Computed values

Within r²SCAN+rVV10 shifted to the HSE06 gap, CdCaRb₂P₂ [Ibam] is found to have a real part of the refractive index for E ∥ a at 589 nm of 3.02, a refractive index n along [010] at λ = 589 nm of 2.86 and a real part of the refractive index for E ∥ c at 589 nm of 3.15.
AlCu₆Sc₂ [P3̄m1] was studied in DFT (r2SCAN), where its Cu–Cu nearest-neighbor distance equals 2.43 Å, its Cu–Al nearest-neighbor distance equals 2.46 Å and its Sc–Cu nearest-neighbor distance equals 2.80 Å.